Rb2Cs2OBr2 [I4/mmm, no. 139] by revTPSS → theoretical smallest direct gap 0.730 eV
ordered Cd0.2Mg0.8O [I-4m2, no. 119] by r2SCAN → theoretical smallest direct gap 2.359 eV
Pb3O4 [Pbam] by HSE03 → theoretical smallest direct gap 2.358 eV
NaCuS [F-43m, no. 216] by HSE06 → theoretical smallest direct gap 1.583 eV